Simulation summary

Formula; Space group; Case; Method; Remark; Result
3C-SiC; F-43m; O on C's site next to P on Si's site, in its lowest form at each charge; HSE06; "the pair may not be bound; not checked against measurements"; "(+2/+1) charge transition level above the VBM at -1.5% hydrostatic volume change 1.037 eV; (+2/+1) charge transition level above the VBM at +1.5% hydrostatic volume change 0.998 eV; defect level (+2/+1) above E_v with -2% biaxial strain in the (001) plane, in the energetically preferred orientation 0.944 eV; defect level (+2/+1) above E_v with +2% biaxial strain in the (001) plane, in the energetically preferred orientation 0.826 eV; ε(+2/+1) − E_VBM for the lowest-energy orientation under [110] uniaxial stress at -1% strain 0.935 eV; ε(+2/+1) − E_VBM for the lowest-energy orientation under [110] uniaxial stress at +1% strain 0.944 eV"
m-hafnium oxide; -; tin–fluorine defect pair (SnHf–FO), in its lowest form at each charge; HSE06; "its two charges lie on unlike sites or axes; not checked against measurements"; "(+1/-1) charge transition level above the VBM at -1.5% hydrostatic volume change 4.279 eV; (+1/-1) charge transition level above the VBM at +1.5% hydrostatic volume change 4.008 eV; Fermi level above E_V at which the stable charge state changes between +1 and -1, with -2% biaxial strain in the (001) plane 4.403 eV; Fermi level above E_V at which the stable charge state changes between +1 and -1, with +2% biaxial strain in the (001) plane 3.881 eV; Fermi level above E_V at which the stable charge state changes between +1 and -1, at -1% strain under uniaxial stress along [100] 4.215 eV; Fermi level above E_V at which the stable charge state changes between +1 and -1, at +1% strain under uniaxial stress along [100] 4.057 eV"
aluminum nitride (AlN); -; hydrogen–germanium defect pair (H_i–Ge_Al), in its lowest form at each charge; HSE06; "the pair may not be bound; not checked against measurements"; "(+2/0) charge transition level above the VBM at -1.5% hydrostatic volume change 2.662 eV; (+2/0) charge transition level above the VBM at +1.5% hydrostatic volume change 2.716 eV; Fermi level above E_V at which the stable charge state changes between +2 and 0, with -2% biaxial strain in the (001) plane 2.764 eV; Fermi level above E_V at which the stable charge state changes between +2 and 0, with +2% biaxial strain in the (001) plane 2.592 eV; ε(+2/0) − E_VBM for the lowest-energy orientation under [100] uniaxial stress at -1% strain 2.709 eV; ε(+2/0) − E_VBM for the lowest-energy orientation under [100] uniaxial stress at +1% strain 2.670 eV"
monoclinic gallium oxide; -; hydrogen–lithium defect pair (H_i–Li_Ga), in its lowest form at each charge; HSE06; "the supercell may bias an open shell's anisotropy; not checked against measurements"; "(+1/0) charge transition level above the VBM at -1.5% hydrostatic volume change 1.039 eV; (+1/0) charge transition level above the VBM at +1.5% hydrostatic volume change 1.090 eV; Fermi level above E_V at which the stable charge state changes between +1 and 0, with -2% biaxial strain in the (001) plane 0.958 eV; Fermi level above E_V at which the stable charge state changes between +1 and 0, with +2% biaxial strain in the (001) plane 1.096 eV; Fermi level above E_V at which the stable charge state changes between +1 and 0, at -1% strain under uniaxial stress along [100] 1.028 eV; Fermi level above E_V at which the stable charge state changes between +1 and 0, at +1% strain under uniaxial stress along [100] 1.102 eV"
gallium nitride (GaN); -; palladium substitutional on gallium (PdGa), in its lowest form at each charge; HSE06; not checked against measurements; "(+1/0) charge transition level above the VBM at -1.5% hydrostatic volume change 0.584 eV; (+1/0) charge transition level above the VBM at +1.5% hydrostatic volume change 0.561 eV; Fermi level above E_V at which the stable charge state changes between +1 and 0, with -2% biaxial strain in the (001) plane 0.384 eV; Fermi level above E_V at which the stable charge state changes between +1 and 0, with +2% biaxial strain in the (001) plane 0.613 eV; ε(+1/0) − E_VBM for the lowest-energy orientation under [100] uniaxial stress at -1% strain 0.506 eV; ε(+1/0) − E_VBM for the lowest-energy orientation under [100] uniaxial stress at +1% strain 0.568 eV"
alpha-quartz SiO2; P3221; interstitial B, in its lowest form at each charge; HSE06; "a doubtful state; not checked against measurements"; "(+3/+1) charge transition level above the VBM at -1.5% hydrostatic volume change 2.599 eV; (+3/+1) charge transition level above the VBM at +1.5% hydrostatic volume change 2.493 eV; Fermi level above E_V at which the stable charge state changes between +3 and +1, with -2% biaxial strain in the (001) plane 2.648 eV; ε(+3/+1) − E_VBM for the lowest-energy orientation under [100] uniaxial stress at -1% strain 2.551 eV; ε(+3/+1) − E_VBM for the lowest-energy orientation under [100] uniaxial stress at +1% strain 2.452 eV"
MgO; Fm-3m; N on O's site next to a vacancy of O, in its lowest form at each charge; HSE06; "the supercell may bias an open shell's anisotropy; not checked against measurements"; "(0/-1) charge transition level above the VBM at -1.5% hydrostatic volume change 4.338 eV; (0/-1) charge transition level above the VBM at +1.5% hydrostatic volume change 4.296 eV; defect level (0/-1) above E_v with -2% biaxial strain in the (001) plane, in the energetically preferred orientation 4.308 eV; defect level (0/-1) above E_v with +2% biaxial strain in the (001) plane, in the energetically preferred orientation 4.247 eV; ε(0/-1) − E_VBM for the lowest-energy orientation under [110] uniaxial stress at -1% strain 4.301 eV; ε(0/-1) − E_VBM for the lowest-energy orientation under [110] uniaxial stress at +1% strain 4.264 eV"
sapphire (alumina); -; hydrogen–vacancy defect pair (H_i–V_Al), in its lowest form at each charge; HSE06; "the spin is unsure; the supercell may bias an open shell's anisotropy; not checked against measurements"; "(0/-1) charge transition level above the VBM at -1.5% hydrostatic volume change 1.374 eV; (0/-1) charge transition level above the VBM at +1.5% hydrostatic volume change 1.364 eV; Fermi level above E_V at which the stable charge state changes between 0 and -1, with -2% biaxial strain in the (001) plane 1.335 eV; Fermi level above E_V at which the stable charge state changes between 0 and -1, with +2% biaxial strain in the (001) plane 1.212 eV; ε(0/-1) − E_VBM for the lowest-energy orientation under [100] uniaxial stress at -1% strain 1.362 eV; ε(0/-1) − E_VBM for the lowest-energy orientation under [100] uniaxial stress at +1% strain 1.339 eV"
zinc oxide (ZnO); -; nitrogen–nitrogen defect pair (NO–NO), in its lowest form at each charge; HSE06; "the pair may not be bound; its two charges lie on unlike sites or axes; not checked against measurements"; "(-1/-2) charge transition level above the VBM at -1.5% hydrostatic volume change 2.316 eV; (-1/-2) charge transition level above the VBM at +1.5% hydrostatic volume change 2.271 eV; Fermi level above E_V at which the stable charge state changes between -1 and -2, with -2% biaxial strain in the (001) plane 2.258 eV; Fermi level above E_V at which the stable charge state changes between -1 and -2, with +2% biaxial strain in the (001) plane 2.316 eV; ε(-1/-2) − E_VBM for the lowest-energy orientation under [100] uniaxial stress at -1% strain 2.273 eV; ε(-1/-2) − E_VBM for the lowest-energy orientation under [100] uniaxial stress at +1% strain 2.282 eV"
beta-silicon nitride; P63/m; oxygen–oxygen defect pair (O_i–O_N), in its lowest form at each charge; HSE06; "the supercell may bias an open shell's anisotropy; not checked against measurements"; "(0/-1) charge transition level above the VBM at -1.5% hydrostatic volume change 1.228 eV; (0/-1) charge transition level above the VBM at +1.5% hydrostatic volume change 1.280 eV; Fermi level above E_V at which the stable charge state changes between 0 and -1, with -2% biaxial strain in the (001) plane 1.133 eV; ε(0/-1) − E_VBM for the lowest-energy orientation under [100] uniaxial stress at -1% strain 1.157 eV; ε(0/-1) − E_VBM for the lowest-energy orientation under [100] uniaxial stress at +1% strain 1.178 eV"
IGZO (InGaZnO4); P2/m; vacancy–tin defect pair (VO–SnGa), with its cations ordered, in its lowest form at each charge; HSE06; "the pair may not be bound; its two charges lie on unlike sites or axes; not checked against measurements"; "(+3/+1) charge transition level above the VBM at -1.5% hydrostatic volume change 1.010 eV; (+3/+1) charge transition level above the VBM at +1.5% hydrostatic volume change 1.294 eV; Fermi level above E_V at which the stable charge state changes between +3 and +1, with -2% biaxial strain in the (001) plane 1.218 eV; Fermi level above E_V at which the stable charge state changes between +3 and +1, with +2% biaxial strain in the (001) plane 1.152 eV; Fermi level above E_V at which the stable charge state changes between +3 and +1, at -1% strain under uniaxial stress along [100] 1.135 eV; Fermi level above E_V at which the stable charge state changes between +3 and +1, at +1% strain under uniaxial stress along [100] 1.166 eV"
gallium arsenide (GaAs); -; titanium substitutional on gallium (TiGa), in its lowest form at each charge; HSE06; -; "(0/-1) charge transition level above the VBM at -1.5% hydrostatic volume change 1.167 eV; (0/-1) charge transition level above the VBM at +1.5% hydrostatic volume change 1.139 eV; defect level (0/-1) above E_v with -2% biaxial strain in the (001) plane, in the energetically preferred orientation 1.133 eV; ε(0/-1) − E_VBM for the lowest-energy orientation under [110] uniaxial stress at -1% strain 1.110 eV; ε(0/-1) − E_VBM for the lowest-energy orientation under [110] uniaxial stress at +1% strain 1.119 eV"
silicon (Si); -; carbon–carbon defect pair (C_i–C_Si), in its lowest form at each charge; HSE06; the spin is unsure; "(0/-1) charge transition level above the VBM at -1.5% hydrostatic volume change 1.069 eV; (0/-1) charge transition level above the VBM at +1.5% hydrostatic volume change 1.109 eV; ε(0/-1) − E_VBM for the lowest-energy orientation under [110] uniaxial stress at -1% strain 0.991 eV; ε(0/-1) − E_VBM for the lowest-energy orientation under [110] uniaxial stress at +1% strain 1.032 eV"